Computed values

According to rev-vdW-DF2, rhombohedral NiBrI (R3m) has an enthalpy of formation of -0.5 eV/atom.

According to PBEsol, In2B2P3As (Pmm2) has an enthalpy of formation of 0.1 eV/atom.

According to MS2, Sc2GeTiO7 (Cm) (remark: doubtful: it includes the strain energy of another functional's geometry) has an enthalpy of formation of -3.0 eV/atom.

According to PBEsol, rhombohedral CdZn2In2O6 (R3m) has an enthalpy of formation of -1.4 eV/atom.